Calculated properties

crystal  space group  theory  calculated density [g/cm³]  decomposition energy ΔEd (compound minus competing phases) [meV/atom]
Rb2CoFeO4  Pc  r2SCAN+U  4.31  5
hexagonal RbTaS3  P6_3/mmc  HSEsol  4.75  68